Simulation summary

crystal	theory	remark	result
amorphous SiO2–Na2O (80.2 mol% SiO2, 19.8 mol% Na2O)	r2SCAN with HSE06's shift	a learned potential made the glass	calculated optical gap E_opt from Tauc extrapolation 5.92 eV; index of refraction at 633 nm 1.494
amorphous Hf0.35Zr0.29Al0.2Si0.16O1.16N0.5	r2SCAN	a learned potential made the glass	static dielectric constant 17.2
amorphous La2O3–Nb2O5–HfO2 (51.9 mol% La2O3, 33.3 mol% Nb2O5, 14.8 mol% HfO2)	r2SCAN with HSE06's shift	a learned potential made the glass	calculated optical gap E_opt from Tauc extrapolation 4.74 eV; index of refraction at 633 nm 2.096
amorphous Ta2O5–BaO (37.9 mol% Ta2O5, 62.1 mol% BaO)	r2SCAN with HSE06's shift	a learned potential made the glass	calculated optical gap E_opt from Tauc extrapolation 5.24 eV; index of refraction at 633 nm 1.910
amorphous Si0.94Zr0.06O0.33N1.11	r2SCAN+rVV10	a learned potential made the glass	density 3.161 g/cm^3; Young's modulus of elasticity 211 GPa; average cation coordination 4.10; bond length averaged over all bonds 1.761 Å; formation energy -1.47 eV atom⁻¹
amorphous As47Ga21S22Se10	r2SCAN+rVV10	a learned potential made the glass	density 4.343 g/cm^3; Young's modulus of elasticity 36.7 GPa; average number of nearest neighbors per atom 3.11; bond length averaged over all bonds 2.417 Å; formation energy -0.244 eV atom⁻¹
a-Si<sub>0.73</sub>Al<sub>0.27</sub>O<sub>0.509</sub>N<sub>0.904</sub>	r2SCAN with HSE06's shift	a learned potential made the glass	calculated optical gap E_opt from Tauc extrapolation 5.04 eV; index of refraction at 633 nm 1.889
amorphous Ge24As32Te44 (at.%)	r2SCAN with HSE06's shift	a learned potential made the glass; this method failed a lab check: Tauc gap, between like materials	calculated optical gap E_opt from Tauc extrapolation 0.642 eV
amorphous Hf72Mg23Y5 oxide	r2SCAN+rVV10	a learned potential made the glass	density 8.176 g/cm^3; Young's modulus of elasticity 146 GPa; average cation coordination 5.99; bond length averaged over all bonds 2.098 Å; formation energy -3.60 eV atom⁻¹
amorphous As26Sb40Se34 (at.%)	r2SCAN+rVV10	a learned potential made the glass	density 5.446 g/cm^3; Young's modulus of elasticity 26.7 GPa; average number of nearest neighbors per atom 2.81; bond length averaged over all bonds 2.659 Å; formation energy -0.0344 eV atom⁻¹
amorphous La57Ti43 oxide	r2SCAN	a learned potential made the glass	static dielectric constant 24.3
amorphous Al2O3–GeO2 (36.1 mol% Al2O3, 63.9 mol% GeO2)	r2SCAN+rVV10	a learned potential made the glass	density 3.767 g/cm^3; Young's modulus of elasticity 104 GPa; average cation coordination 4.54; bond length averaged over all bonds 1.801 Å; formation energy -2.42 eV atom⁻¹